First-principles data

Calculations on rhombohedral NaGaOSe (#160) with r2SCAN meta-GGA yield a formation energy from the elements of -1.5 eV/atom.